GGA-PBE predicts that TaScSr2O6 in P4/mmm, no. 123 has a V/N of 14 Å³/atom.
AM05 gives In5P4As in R3m a V/N of 27 Å³/atom.
PET-MAD-S 1.6 (machine-learned potential) gives CoSc3C4 in Immm, no. 71 (under biaxial strain of +2% in the (001) plane, other dimensions fixed) a strain energy of 10.98 meV/atom and a ⟨σ_∥⟩ (tension positive) of 7.725 GPa.
GGA-PBEsol gives Hg2TeS in P4/mmm (at 1 GPa) a cell parameter a of 4.068 angstrom, a unit cell dimension c of 5.718 angstrom, a crystallographic density D_x of 9.842 g/cc, a mean NN distance of 2.859 angstrom and an average distance from the Hg site to its 6 nearest neighbors of 2.871 angstrom.
GGA-PBEsol gives a 2D sheet of ZrHfSiGeTe8 (at the lattice parameters of HfTiSiGeTe8) an EA of 3.9 eV.
DFT-LDA predicts that Ag2Cu2PBr in P4mm (on the lattice of Ag2Cu2PCl) has a D(E) averaged from about 0.2 eV below to about 0.2 eV above E_F of 0.138 states/eV per atom.
AM05 gives anhydrite (calcium sulfate) in Cmcm, no. 63 a theoretical direct gap E_g,dir of 6.718 eV.
GGA-PBEsol gives V2CuSe4 in Fd-3m, no. 227 (remark: not the ground state) a D(E) averaged from about 0.4 eV below to about 0.4 eV above E_F of 0.762 states/eV per atom, a spin polarization around the Fermi energy of 78.92 % and a largest atomic spin magnetic moment of 1.516 μB.
GGA-PBEsol predicts that ordered Ge0.5Si0.5O2 in Cmmm, no. 65 (at the lattice parameters of SnSiO4) (remark: without LO-TO splitting) has a top zone-centre optical mode of 710 cm⁻¹.
GGA-PBE gives LaZrNO2 in Pmma a ΔE_f of -2.6 eV per atom.
HSE06@PBE predicts that Zn2SiO4 (zinc silicate) in I-42d, no. 122 (under biaxial strain of +1.5% in the (001) plane, other dimensions fixed) has a theoretical electronic band gap of 4.5 eV. Measurements on unstrained Zn2SiO4 (willemite, R-3) find a band gap of 5.4 eV.
GGA-PBEsol predicts that Sn2Ag3Au3 in Pm, no. 6 (shear strain of +3% between the [001] and [010] directions) has a strain energy of 0.090 meV/atom and a shear stress τ of 0.055 GPa.
GGA-PBEsol gives ZrTiBa2O6 in P4/mmm, no. 123 (under 12 GPa pressure) a relative change in volume ΔV/V_0 of -6.018 %.
r²SCAN+rVV10 predicts that Ti4C2Ge in R3m, no. 160 (remark: doubtful) has a D(E) averaged from about 0.2 eV below to about 0.2 eV above E_F of 0.506 states/eV per atom.
r²SCAN predicts that tetragonal silver indium sulfide (-2% isotropic strain within the (110) plane) has a harmonic mean of the directional hole effective masses of 0.377 m0, a strain energy of 4.902 meV/atom and a ⟨σ_∥⟩ (tension positive) of -1.582 GPa.
GW (G₀W₀@PBE) gives ordered AlP0.5Sb0.5 in P-4m2, no. 115 a theoretical direct gap E_g,dir of 1.287 eV.
r²SCAN predicts that Ir3Ti3GeSi2 in P-6, no. 174 has a D(E) averaged from about 0.2 eV below to about 0.2 eV above E_F of 0.657 states/eV per atom.
optB88-vdW predicts that V2Ti in Fd-3m, no. 227 ([111] axis strained uniaxially by -0.75%) has a D(E) averaged from about 0.2 eV below to about 0.2 eV above E_F of 2.540 states/eV per atom.
MACE-MPA-0 (machine-learned potential) predicts that GaIn2Sc2N5 in R3m, no. 160 (remark: without LO-TO splitting) has a top zone-centre optical mode of 570 cm⁻¹.
DFT-LDA gives NbZrSiGe in Pmm2, no. 25 a crystallographic density D_x of 7.078 g/cc, a mean NN distance of 2.630 angstrom, a cell parameter a of 3.717 angstrom, a lattice constant b of 7.469 angstrom, a unit cell dimension c of 4.815 angstrom and an average distance from the Nb site to its 10 nearest neighbors of 2.821 angstrom.
GGA-PBEsol gives Al4CuNi3 in R-3m, no. 166 (+2% isotropic strain within the (0001) plane) a lattice strain perpendicular to the (0001) planes of -0.872 %.
GGA-PBEsol predicts that Al2Sc3BN6 in Cm, no. 8 has a V/N of 12 Å³/atom.
GGA-PBE gives SnF2 (stannous fluoride) in P41212, no. 92 (-1% isotropic strain within the (110) plane) a lattice strain perpendicular to the (110) planes of 0.106 %.
r²SCAN gives Al3AuLa in I4mm, no. 107 a D(E) averaged from about 0.2 eV below to about 0.2 eV above E_F of 0.243 states/eV per atom.
SevenNet-0 (machine-learned potential) gives ScTiLa2O6 in P4/mmm, no. 123 a wavenumber of the lowest-lying optical phonon at the Brillouin zone centre (negative if imaginary) of -131.6 cm⁻¹.
DFT-LDA predicts that CoTi2Si in F-43m, no. 216 (under biaxial strain of +2% in the (001) plane, other dimensions fixed) has a magnetic moment per atom of 0.7 μB per atom.
SevenNet-0 (machine-learned potential) gives Ti2ZnNiO6 in R3, no. 146 a V/N of 11 Å³/atom.
BLYP gives α-VSO5 in P4/n (spins ferromagnetic) a theoretical electronic band gap of 0.8 eV.
GGA-PBEsol gives Sr2HfRuO6 in P4/mbm (remark: doubtful: it includes the strain energy of another functional's geometry) a ΔE_f of -2.7 eV per atom.
LAK gives hexagonal FeTe in P63/mmc (started as Pnma) (remark: doubtful: it includes the strain energy of another functional's geometry) a ΔE_f of 0.4 eV per atom.
DFT-LDA predicts that PbGe3 in R3m, no. 160 has a D(E) averaged from about 0.2 eV below to about 0.2 eV above E_F of 0.094 states/eV per atom, a G_H of 35.24 GPa, a modulus of elasticity (Hill average) of 87.48 GPa, a C11 of 106.6 GPa, a C12 of 33.78 GPa and a C13 of 27.45 GPa.
GGA-PBEsol gives Li2BiNbSe6 in P4/m (at 2 GPa) a V/N of 25 Å³/atom.